Calculated properties

At the the study of doping limits (r2SCAN, against HSE06's band edges) level, perovskite cadmium metastannate shows a p-type doping limit above the valence-band top of 1.68 eV and a n-type doping limit below the conduction-band bottom of -1.39 eV.

At the the study of doping limits (r2SCAN, against HSE06's band edges) level, BaZnF4 in Cmc21 shows a p-type doping limit above the valence-band top of 0.10 eV.

At the the study of doping limits (r2SCAN, against HSE06's band edges) level, MgBa2TeO6 in Fm-3m, #225 shows a p-type doping limit above the valence-band top of 0.72 eV.

According to the study of doping limits (r2SCAN, against HSE06's band edges), SrCa(O2)2 in C2 has a p-type doping limit above the valence-band top of -0.43 eV.

According to the study of doping limits (r2SCAN+rVV10, against HSE06's band edges), kesterite ZnCu2SiTe4 has a p-type doping limit above the valence-band top of -0.11 eV, a n-type doping limit below the conduction-band bottom of 0.85 eV and a higher doping limit of 0.85 eV.

At the the study of doping limits (r2SCAN, against HSE06's band edges) level, Cu2GeSe2S in Cc, #9 shows a p-type doping limit above the valence-band top of -0.42 eV, a n-type doping limit below the conduction-band bottom of 0.04 eV and a lower doping limit of -0.42 eV.

According to the study of doping limits (r2SCAN+rVV10, against HSE06's band edges), Sn2SrO3 in Pcca, #54 has a p-type doping limit above the valence-band top of 0.41 eV.

According to the study of doping limits (r2SCAN+rVV10, against HSE06's band edges), SnZn2SiN4 in Pc, #7 has a p-type doping limit above the valence-band top of 1.06 eV and a n-type doping limit below the conduction-band bottom of 0.24 eV.